Calculated properties

| formula | space group | functional | volume [Å³ per atom] |
|---|---|---|---|
| Cs2PdCl6 | Fm-3m | GGA-PBEsol | 29.2 |
| C1 Si3 | No. 156 | Tersoff (force field) | 14.5 |